Compound & Space group & System & Theory & Remark & E$_{form}$ [eV] \\
\hline
MgCd2Zn2O5 & I-4m2 & neutral O vacancy (next to 4 Zn), 50-atom cell, from the pure elements & HSE06 & doubtful: it includes the strain energy of another functional's geometry & 4.02 \\